Gd₃ScO (Pm3̄m) was studied in HSE (remark: not the ground state), where its bulk modulus equals 68 GPa.

Within PET-MAD-S 1.6 (machine-learned potential), Zr₂ZnAl (I4/mmm) is found to have a bulk modulus of 102 GPa.

Within GGA-PBEsol, SnHfSi₂O₈ (Cmm2) is found to have a bulk modulus of 233 GPa.

Within GGA-PBEsol, FrNa₂TaO₄ (I4̄2m) is found to have a bulk modulus of 40 GPa.

Within PET-OMAD-S (machine-learned potential), CaIrPd (Imma) is found to have a bulk modulus of 137 GPa.

MgHgZn₂O₄ (Pmm2) was studied in GGA-PBEsol, where its bulk modulus equals 123 GPa.

Mo₂RhAl₉ (P312) was studied in PET-MAD-S 1.6 (machine-learned potential), where its bulk modulus equals 119 GPa.

CsRb₂KS₂ (P4̄m2) was studied in BLYP, where its bulk modulus equals 14 GPa.